First-principles data

According to HISS, NiPbF6(10-10) surface in No. 148 (4.5 Å film) has an ionisation energy of 10.67 eV. According to r²SCAN, an isolated sheet of LiYI4 in No. 10 (1 layer) has an ionisation energy of 6.65 eV. As measured, SiO2 (amorphous) has an ionisation energy of 9.4 eV. At the HSE level, the (001) surface of α-cristobalite SiO2 in P41212 (8.8 Å film) shows an ionisation energy of 9.29 eV. According to HSE12, an isolated sheet of Mg2VI6 in No. 12 (2 layers) has an ionisation energy of 6.83 eV. According to LDA, In3Al2Sb5(100) surface in No. 44 (9.0 Å film) has an ionisation energy of 4.91 eV. At the LDA level, the (010) surface of Cs2TlSb in P21/m (7.1 Å film) shows an ionisation energy of 2.54 eV. According to TASK, a sheet of WMoS2Te2 in Pm (1 layer) (remark: doubtful) has an ionisation energy of 5.87 eV. According to HSE, Cu2AlBS4(100) surface in No. 82 (12.7 Å film) (remark: doubtful: the cells may differ in a second way, such as a distortion that only some of them made, so their differences needn't come from the stated change) has an ionisation energy of 6.55 eV. At the LDA level, the (11-20) surface of Li2SrSe2 in P-3m1 (12.9 Å film) shows an ionisation energy of 5.00 eV. According to GGA-PBEsol, the (100) surface of K3OBr in P4/mbm (14.5 Å film) has an ionisation energy of 1.63 eV. At the HSE level, the (110) surface of Fr2NiCl6 in Fm-3m (7.3 Å film) shows an ionisation energy of 7.50 eV. At the GGA-PBEsol level, a nitrogen-for-phosphorus substitution in a sheet of P2WO8 (1 in 6) (remark: doubtful: the cell isn't fully relaxed) shows an ionisation energy of 9.67 eV. According to r²SCAN, the (100) surface of RbKSc2As2O in I4mm (4.3 Å film) has an ionisation energy of 2.33 eV. According to GGA-PBEsol, HfZrN2O(100) surface in No. 107 (6.0 Å film) has an ionisation energy of 4.65 eV. According to optPBE-vdW, the (010) surface of In5PAsSb3 in Imm2 (8.9 Å film) has an ionisation energy of 4.76 eV. According to WC, chalcopyrite silver indium diselenide(110) surface in No. 122 (6.4 Å film) has an ionisation energy of 5.72 eV. At the rVV10 level, an isolated sheet of InSbSTe2 in No. 6 (2 layers) (remark: doubtful) shows an ionisation energy of 5.57 eV. At the r²SCAN level, a film with its surfaces parallel to the (11-20) planes of ScTlGeCl6 (about 10 Å thick (on the ordered crystal's own axes), with Br for the outermost Cl) shows an ionisation energy of 6.93 eV. At the WC level, RbHgBr3(001) surface in No. 12 (10.2 Å film) shows an ionisation energy of 6.36 eV. At the EV93 level, a sheet of W2Mo3S6Se4 in Cm (2 layers) shows an ionisation energy of 4.87 eV. At the r²SCAN level, Al2B2N3As(010) surface in No. 8 (6.6 Å film) shows an ionisation energy of 4.54 eV. At the OFR2 level, the (001) surface of RhAsTe in P213 (15.4 Å film) shows an ionisation energy of 4.84 eV. According to r2SCAN+D3(BJ), an isolated sheet of Y2CBr2 in No. 166 (1 layer) has an ionisation energy of 5.87 eV. At the GGA-PBEsol level, CaAg2Se2(11-20) surface in No. 164 (8.6 Å film) shows an ionisation energy of 4.69 eV.